Computed values

According to r2SCAN molecular dynamics, the recoil ejection of SiF from the surface of Si(100)-(2×1), with one H on each dimer atom, then modified (H replaced by F: 6.8 per nm²) (kick along the outward normal to the group SiF as a whole, which has 3 Si-Si bonds to the surface and whose Si lies 1.51 Å below the highest atom, 1.18 nm² cell at 0 K) (remark: not checked against measurements) has an outward kinetic energy left to the SiF once it has escaped (estimated after a recoil of 8.461 eV) of 0.31 eV and an outward kinetic energy left to the SiF once it has escaped (estimated after a recoil of 9.091 eV) of 1.13 eV.